DFT results

- SrCu3As2 (space group C2/m), (111) surface: r2SCAN work function 4.00 eV
- CdFe₂(AsO₄)₂(OH)₂ (space group P2₁/c): r2SCAN+U formation energy -1.49 eV per atom
- ordered InAs₀.₂₅P₀.₇₅ (space group Amm2): r2SCANh theoretical band gap 1.22 eV
- Ba₃P₆O₆N₈ (space group P-3): a calculation of effective masses (r2SCAN on HSE06's structure, without spin-orbit coupling) density-of-states mass of the electrons 2.47 mₑ, density-of-states mass of the holes 3.22 mₑ, mean hole mass 1.37 mₑ, electrons' least distance to the next band, among the states near their edge 0.23 eV, electron mass in the lightest direction 1.27 mₑ, electron mass in the heaviest direction 1.50 mₑ
- AlSiAs (space group R3m): r2SCAN shear modulus 50 GPa, Young's modulus 124 GPa
- MnTeO3 (space group Pnma): Boltzmann equation in r2SCAN+U share of the lattice thermal conductivity that is tunnelling between modes at 300 K by the Boltzmann equation in r2SCAN+U 19.00 %, mean width of the phonons, as a share of their frequency, at 300 K by the Boltzmann equation in r2SCAN+U 4.30 %
- VB (space group Pnma), spin-orbit: if heavy: phonons alone in r2SCAN, at 300 K phonon-limited resistivity at 300 K in r2SCAN, with any correction for spin-orbit coupling 11.44 μΩ cm, mean free path of electrons at 300 K in r2SCAN, with any correction for spin-orbit coupling 16.2 nm
- RbCuHfSe₃ (space group P2₁/m): r2SCAN formation energy -1.30 eV per atom